{"compound": "zinc-blende Si₀.₅Ge₀.₅", "system": "Wᵢ, an ordered alloy, charge +1, spin 1/2, about C3v symmetry, nucleus: Ge with 4 Si at 2.40 Å, 4.92 Å from the atom with the most spin", "method": "hybrid DFT (HSE06)", "remark": "sensitive to the k-mesh; the isotropic part lacks core polarization", "isotropic ⁷³Ge hyperfine coupling a [MHz]": -23.6, "axial ⁷³Ge hyperfine coupling b (A∥ = a + 2b) [MHz]": -4.36}
{"compound": "rutile GeO₂", "space_group": "P4₂/mnm, No. 136", "system": "Ir_Ge, charge 0, spin 1/2, about D2h symmetry, nucleus: Ge with 6 O at 1.86 to 1.91 Å, 3.46 Å from the atom with the most spin, mean of 4 alike", "method": "DD-PBE0 on HSE06 geometries", "remark": "the isotropic part lacks core polarization", "isotropic ⁷³Ge hyperfine coupling a [MHz]": 1.96, "axial ⁷³Ge hyperfine coupling b (A∥ = a + 2b) [MHz]": 0.03}
{"compound": "Ge", "system": "Ga_Ge–V_Ge, at the measured lattice, charge 0, spin 1/2, about Cs symmetry, nucleus: Ge with 3 Ge at 2.47 to 2.48 Å, with the most spin", "method": "r2SCAN on HSE06 geometries", "remark": "sensitive to the k-mesh; rough, as it's sensitive to the k-mesh; the isotropic part lacks core polarization", "isotropic ⁷³Ge hyperfine coupling a [MHz]": -181, "axial ⁷³Ge hyperfine coupling b (A∥ = a + 2b) [MHz]": -16.5}